Calculated properties

Crystal	Method	Remark	Harmonic free energy of adsorption at 10 Pa (200 °C) [eV]	Harmonic free energy of adsorption at 10 Pa (300 °C) [eV]	Harmonic free energy of adsorption at 10 Pa (400 °C) [eV]
SiF3N(CH3)2 on the Si/Ti-terminated (0001) surface of Ti5Si3	r²SCAN+rVV10//rev-vdW-DF2	the same calculation in rev-vdW-DF2 missed its lab check on binding energies; run without spin, with rev-vdW-DF2's change with spin added; the program warned about an electronic state	-0.81	-0.51	-0.22